DFT results

wurtzite-structure (B4) CoO(0001) with 5.7 bridging OH per nm², standing in for the native oxide of cobalt, ethanol adsorbed, slab cell with a surface area of 1.40 nm² | r2SCAN+rVV10 (remark: includes a rearrangement of the surface) | ΔS_ads (harmonic, 250 °C, 1 bar): -160 J/(mol K)